According to r2SCAN+rVV10//rev-vdW-DF2, the reaction 5 ZrCp2Cl2(g) + Si2Cl6(g) → ZrSi2(s) + 4 ZrCl4(g) + 25 C2H2(g) (remark: this method missed its lab check, putting depositions too far uphill) has a reaction energy without zero-point or thermal corrections of 63.86 eV, a ΔG$_{rxn}$ (200 °C, each gas at 1 bar) of 42.31 eV, a ΔG$_{rxn}$ (300 °C, each gas at 1 bar) of 38.35 eV and a ΔG$_{rxn}$ (400 °C, each gas at 1 bar) of 34.36 eV.

According to binary-encounter-Bethe (BEB) theory on G0W0 levels//ωB97X-D3(BJ), gaseous ZrEtCl (name: chloro(ethyl)zirconium) (remark: not checked against measurements; a ground state's spin is unsure) has a peak total electron-impact ionisation cross-section of 16.1 Å² and an electron energy at the peak of the ionisation cross section of 64 eV.

At the TASK level, hydrogen interstitial near the interface between monoclinic ZrO$_{2}$(001) and amorphous SiO$_{2}$ (0.4 Å from interface 1 in a-SiO$_{2}$, bonded to 1 O for q = +1 and to 2 Zr for q = -1) (remark: one site in one model; a metastable level in HSE06; the H stays a proton, with its electrons on the stack's own atoms; the same calculation in HSE06 missed its lab check) shows a defect level (+1/0) measured from the valence band edge of monoclinic ZrO$_{2}$ of 4.73 eV.

According to HSE06-D3(BJ)//r2SCAN+rVV10 with a ωB97M-V cluster correction, the reaction O-WCl5* + H2O → O-WCl4(OH)* + HCl (co-reactant's ligand exchange; following O-H* + WCl6 → O-WCl5* + HCl; the grafted W is bonded to one O of the surface) on hydroxylated α-cristobalite SiO$_{2}$(101) (single silanols, 4.9 OH/nm²) (cell area 1.63 nm²) (remark: not checked against measurements) has an adsorption energy E$_{ads}$ of the reactant (negative = exothermic) of -0.77 eV, an energy of the separated products relative to the separated reactants of -0.24 eV, a reaction energy from isolated reactants to adsorbed products (before desorption) of -0.50 eV and an energy required to desorb the gaseous product of 0.25 eV.

At the RPBE on r2SCAN geometries level, Zn migration by the vacancy mechanism in OsAl (Pm-3m) (on Al's site, paired with a vacancy of Al) (remark: not checked against measurements; an upper bound; activation energies built on it missed their lab check) shows a barrier to long-range 3D migration of 3.65 eV and a peak energy of the highest impurity–vacancy exchange step, measured from the most strongly bound impurity–vacancy pair of 2.05 eV.

At the PBEsol level, layered hexagonal (held flat) Al0.67Sc0.33N with Y on 16.7% of the cation sites (clamped to the wurtzite phase's (0001) plane at 0% biaxial strain, one quasi-random Al24Sc16Y8N48 cell) (remark: not checked against measurements) shows a film energy relative to the wurtzite-type film of 132.2 meV per formula unit.

At the harmonic transition-state theory on optB88-vdW//rev-vdW-DF2 level, dissociation of adsorbed HI into H and I on the mixed Ni/Si-terminated (111) surface of NiSi at a precoverage of 6.0 I per nm² (supercell area of 1.16 nm²) (remark: the same calculation in rev-vdW-DF2 missed its lab check on clean surfaces' barriers; the surface itself rearranges; the layer rearranges into a higher form than its reference, and a lower one may exist) shows a log10 of the reverse reaction rate per site in s⁻¹ at unit coverages and 300 °C of 4.3.

At the PBEsol ΔSCF on r2SCAN+rVV10 geometries level, a Si atom (in C4H13N2Si; bonded to H and 2 N, and to Si of the surface) of the adsorbed product of the step Si-H* + SiH(NMe2)3 → Si-SiH(NMe2)2* + HNMe2 on hydrogen-passivated Si$_{0.5}$Ge$_{0.5}$(100)-2×1 surface (one H on each dimer atom) (surface concentration Γ = 0.82 nm⁻²) (remark: its lab check passed, but had no case like this; one random arrangement of the alloy; the product may have lower forms) shows a BE(Si 2p3/2) relative to E$_{vac}$ of the surface prior to adsorption (single-line experimental calibration) of 104.90 eV and an E$_{B}$(Si 2p3/2) − E$_{B}$(substrate Si 2p3/2) of 0.82 eV.

According to BEEF-vdW on rev-vdW-DF2 geometries, an ordered monolayer of the aminosilane C22H49NSi (O-H* + R-SiMe2(NMe2) → O-SiMe2R* + HNMe2, R = octadecyl) on hydroxylated monoclinic-phase ZrO$_{2}$ ($\bar{1}$11), bridging OH density 4.5 per nm² (packing density 2.25 molecules/nm², 1 per supercell) (remark: this kind of calculation missed its lab check; such changes were mostly too negative; includes a rearrangement of the surface) has a ΔWF upon coating (vacuum-level offset, band bending not included) of 0.15 eV.

At the r2SCAN level, a regular near-interface Si–Si bond in SiO$_{2}$/Si(001) model 3 (1.6 Å into the Si from interface 1, total charge 0, reaction: Si-Si + NH3 → Si-NH2 + H-Si) (remark: one path at one site in one model; not checked against measurements) shows an E$_{IS}$ relative to neutral site + NH$_{3}$(g) of -0.05 eV and an energy of the final state with respect to the neutral site plus free NH$_{3}$ of 1.03 eV.

According to rev-vdW-DF2, Al(C$_{2}$H$_{5}$)$_{2}$F* on Al-terminated D0₂₃ (tI16) ZrAl$_{3}$(110) (remark: this method missed its lab check; some starts fell apart, so it may be short-lived) has an adsorption energy E$_{ads}$ (negative = bound) of -1.69 eV and a ΔE$_{f}$ [Al(s), CH$_{4}$(g), HF(g), H$_{2}$(g) reference] of -0.18 eV.

According to RPBE//rev-vdW-DF2, the surface reaction CHNH_ads → HCN_ads + H_ads on single-crystal Pt(111) (remark: not checked against measurements) has a reaction energy for separately adsorbed reactants and products of 0.51 eV.

At the ωB97M-V//ωB97X-D3(BJ) level, the gas-phase oxidative addition MoHCp(CO)2 + CH3OH → MoH2(CH3O)Cp(CO)2 (remark: this method missed its lab check on activation energies) shows a 298 K activation enthalpy for the singlet channel measured from the separated-reactant asymptote of 16.1 kJ/mol.

At the r2SCAN with half a core hole level, an O atom (neighbours Ga at 1.85 Å (which has 4 O), Ga at 1.90 Å (5 O), In at 2.10 Å (6 O); 2.37 Å from the defect) at an O vacancy (charge +2; the missing O was bonded to 1 In and 2 Ga; nearest metals In at 2.3 Å, Ga at 2.5 Å, Ga at 2.9 Å, Ga at 3.1 Å and Ga at 3.3 Å) in amorphous In-Ga mixed oxide with a molar In-to-Ga ratio of 1:5 (spectrum broadened by 1 eV, photon energies calibrated using the experimental ZnO peak) (remark: such values missed their lab check; a learned potential made the glass; includes a lasting rearrangement of the glass) shows a rising-edge energy at 0.25 Mb in the O K-edge absorption spectrum of 532.03 eV, an O K-edge XAS centroid (528–548 eV) of 539.43 eV, an energy of the 1st of 5 peaks in the oxygen K-edge X-ray absorption spectrum of 533.6 eV, a position of the 2nd of 5 oxygen K-edge absorption peaks of 534.9 eV, an energy position of peak 3 of 5 in the O K-edge absorption spectrum of 537.4 eV and a X-ray absorption peak energy E$_{p}$ (O K edge, 4th of 5 peaks) of 541.1 eV.

At the HSE06 level, S on O's site in β-Ga2O3 (C2/m) (on the O site with 3 Ga neighbours at a mean 1.91 Å, net spin 0 μB at charge +4 and 1 μB at charge +3, in a metastable form at charge +4) (remark: it has rearranged away from the named sites; the same atoms are lower as another defect; a lower electronic state was found; one charge is never the lowest (negative U); from an extrapolated curve; such values missed their lab check) shows a reorganization energy in charge state +3, from the optimized geometry of charge state +4 of 2.56 eV.

At the r2SCAN on r2SCAN+rVV10 geometries level, a surface O atom (bonded to Hf, and to Hf of the adsorbate; 0.1 Å below the adsorbate-free surface's top heavy atom) beside the adsorbed product of the step O-H* + O-Hf(C5H5)(NMe2)2* → (O)2Hf(C5H5)(NMe2)* + HNMe2 (earlier: HfCp(NMe2)3 binds at O-H and loses NMe2 as HNMe2) on a-HfO$_{2}$ with OH coverage of 6.7 nm⁻² (surface concentration Γ = 0.84 nm⁻²) (remark: one small patch, and a learned potential made the glass; the product may have lower forms) shows a ground-state Bader charge of O of -1.20 e and a final-state Bader charge of O, including the core-hole charge of -0.72 e.

According to rev-vdW-DF2, the band of the antisymmetric N-H stretch of hydrogen-bonded NH2 bonded to Si (one mode per cell) at the reacting site after the step N-H* + Ru(EtCp)(dmpd) → N-Ru(EtCp)* + Hdmpd (dmpd = 2,4-dimethylpentadienyl) on NH$_{2}$/NH-terminated β-Si$_{3}$N$_{4}$(0001) (6.0 NH$_{2}$ nm⁻², 6.0 NH nm⁻²) (1.5 nm² surface cell) (remark: the product may have lower forms) has an average length of the bonds undergoing the stretching vibration of 1.021 Å.

According to PBEsol ΔSCF on r2SCAN+rVV10 geometries, an O atom (bonded to C; accepting 3 H bonds from O) of intact adsorbed hexafluoroacetylacetone (enol) on hydroxylated hexagonal La$_{2}$O$_{3}$(0001) surface at a coverage of 10.0 OH nm⁻² (surface concentration Γ = 0.83 nm⁻²) (remark: its lab check passed, but had no case like this; one of several forms of this termination; the surface is metastable, as it has a lower form; a bond of the surface opens; a little less sure, as it converged slowly) has a BE(O 1s) relative to E$_{vac}$ of the surface prior to adsorption (single-line experimental calibration) of 534.78 eV.

According to HSE06 on r2SCAN geometries, ZnTe (space group F-43m) doped with Al to 1.1×10²¹ cm⁻³ (6.25% substitution of Zn) (non-SOC calculation, ordered array of charge-neutral dopants, undoped r2SCAN+rVV10 cell parameters) (remark: this method missed its lab check; the sampled k-points may miss some valleys) has an absorption-edge upshift ΔE (undoped host + jellium, same electron concentration n) of 0.785 eV, a Drude effective mass of the pure host with as many conduction electrons on a homogeneous positive background of 0.275 m₀ and a bare free-carrier plasmon energy of the impurity-free host with the same number of added electrons in jellium of 2.36 eV.

According to PBEsol on HSE06 geometries, the Ga-Ga pair (Ga$_{As}$–Ga$_{As}$) in zinc-blende GaAs (charge +1, spin 1/2, about Cs symmetry, nucleus: Ga with 3 As at 2.44 to 2.46 Å and 1 Ga at 2.56 Å, 2.56 Å from the atom with the most spin, mean of 2 alike) (remark: the ground state is unsure; the isotropic part lacks core polarization) has a Fermi contact term for ⁶⁹Ga of 149 MHz and a dipolar hyperfine coupling T(⁶⁹Ga) (A∥ = A$_{iso}$ + 2T) of 30.5 MHz.

At the HSE06 on r2SCAN geometries level, an O atom (bonded to 1 Ga and 2 Zn; 1.79 Å from the defect) at interstitial H (charge -1; as a hydroxyl; nearest metals Zn at 2.4 Å, Ga at 2.4 Å, Zn at 2.4 Å, Zn at 2.7 Å and Ga at 3.1 Å) in amorphous In-Ga-Zn oxide (In:Ga:Zn = 2:1:3) (remark: such values missed their lab check; a learned potential made the glass; it may ionize in a larger cell; metals trap two of the electrons, and in HSE06 such forms are almost never as stable as charge +1) shows a ¹⁷O C_Q of 3.44 MHz.

According to rev-vdW-DF2, gaseous Lu(C10H10F7O2)3(bipy) (C10H10F7O2 has SMILES CC(C)(C)C(=O)C=C([O-])C(F)(F)C(F)(F)C(F)(F)F) (from the crystal with space group P21/c, 4 formula units per primitive cell, hypothetical packing copied from the Dy analogue) has a magnitude of the molecular dipole of 8.70 D, a d$_{avg}$(Lu–O) of 2.256 Å and a d$_{avg}$(Lu–N) of 2.483 Å.

According to r2SCAN, an O atom (bonded to 1 In, 1 Ga and 1 Zn; 3.88 Å from the defect) at an O vacancy (charge +2; the missing O was bonded to 1 In, 2 Ga and 1 Zn; nearest metals In at 1.9 Å, Ga at 2.2 Å, Zn at 2.2 Å, Ga at 2.3 Å and Zn at 2.9 Å) in amorphous oxide with a metal composition of In:Ga:Zn = 2:1:1 (remark: such values missed their lab check; a learned potential made the glass) has a ¹⁷O C_Q of 4.54 MHz and an EFG tensor asymmetry of 0.52.

At the RPBE//r2SCAN+rVV10 level, the reaction C2H5* + H* → C2H6(g) (recombinative desorption) at two neighbouring top atoms (N-C2H5 and N-H) on GaN(000$\bar{1}$) with H background coverage around the reaction site (θ_H = 0.75 ML, cell area 1.05 nm²) (remark: not checked against measurements; its electronic state is in doubt) shows a reaction energy ΔE before by-product desorption, products adsorbed of 3.18 eV and a ΔE$_{des}$ of the gaseous product of -0.14 eV.

At the rev-vdW-DF2 level, a 4-layer stack of GaSe in AbbA CaaC AbbA BccB stacking (sites lettered from the bottom, anions in capitals) (remark: not checked against measurements) shows a lattice constant set equal to that of the freestanding monolayer of 3.783 Å, an electrostatic potential offset between vacuum plateaus (top minus bottom) of -23.7 mV and an out-of-plane 2D polarization (positive upward) of -0.210 pC/m.

At the LAK on r2SCAN geometries level, an O atom (bonded to 1 Ga and 2 Zn; 2.79 Å from the defect) at an O vacancy holding two H (charge 0; as two H on metals; the missing O was bonded to 1 Ga and 3 Zn; nearest metals Ga at 1.8 Å, Zn at 2.1 Å, Zn at 2.2 Å, Zn at 3.1 Å and Zn at 3.2 Å) in amorphous Ga-Zn mixed oxide with a molar Ga-to-Zn ratio of 1:2 (remark: such values missed their lab check; a learned potential made the glass; includes a lasting rearrangement of the glass) shows a ¹⁷O C_Q of 5.21 MHz.

According to transition-state theory on r2SCAN+rVV10, a single nickel adatom on copper (100) subjected to 3% in-plane biaxial compression (remark: not checked against measurements) has a jump rate per path along the easiest diffusion direction at 25 °C of 550 s⁻¹, a jump rate per path along the easiest diffusion direction at 100 °C of 51000 s⁻¹, a jump rate per path along the easiest diffusion direction at 250 °C of 8.9e+06 s⁻¹ and a jump rate per path along the easiest diffusion direction at 400 °C of 1.6e+08 s⁻¹.

At the r2SCAN level, interstitial C in Os (P63/mmc) (most stable site, C next to 6 Os, C taken from diamond) (remark: this method missed its lab check on heats of solution) shows a dissolution energy neglecting zero-point vibrations of 3.18 eV.

At the LAK on r2SCAN geometries level, SiC (polytype 3C, space group F-43m, dopant Be, Si-site dopant occupancy 6.25%, concentration 3.0×10²¹ cm⁻³) (ordered doping, neutral -43m-symmetry centers, lattice parameters constrained to undoped r2SCAN values, excluding spin-orbit coupling) (remark: not checked against measurements; another form is close in energy, and other methods may prefer it) shows a ΔE$_{VBM}$ (doped − undoped, lowest sublevel, minority spin) of -0.590 eV, a minority-spin spectral weight of the lowest level of the split valence band edge of 17 %, a doping-induced energy shift of the second-lowest VBM sublevel, minority spin of 0.392 eV and a spectral weight of the second-lowest VBM-derived level (minority spin) of 82 %.

According to LAK on r2SCAN geometries, an O atom (bonded to 2 In and 1 Ga; 3.57 Å from the defect) at an O vacancy (charge +2; the missing O was bonded to 2 In, 1 Ga and 1 Zn; nearest metals Zn at 2.2 Å, Ga at 2.3 Å, In at 2.5 Å, In at 2.5 Å and Ga at 3.2 Å) in amorphous oxide with a metal composition of In:Ga:Zn = 4:1:1 (remark: such values missed their lab check; a learned potential made the glass; includes a lasting rearrangement of the glass) has a ¹⁷O C_Q of 4.96 MHz.

According to rev-vdW-DF2, subsurface interstitial O under the Co/Si-terminated CoSi2(110) surface (the most weakly bound atom of an adsorbed layer of 9.9 O atoms/nm² (8 per cell), with the others left on the surface, most stable site 2.15 to 4.3 Å deep) (remark: this method missed its lab check on pure metals) has a relative energy vs. surface O of 2.34 eV.

At the HSE06 on r2SCAN geometries level, an O atom (bonded to 2 In and 1 Ga; 3.64 Å from the defect) at interstitial H (charge -1; as H on metal; nearest metals Ga at 1.7 Å, In at 2.2 Å, In at 2.8 Å, Ga at 2.9 Å and Ga at 3.1 Å) in amorphous In-Ga mixed oxide with a molar In-to-Ga ratio of 2:1 (remark: such values missed their lab check; a learned potential made the glass; the structure isn't a minimum in HSE06; usually not the lowest form at this charge) shows a ¹⁷O C_Q of 4.46 MHz.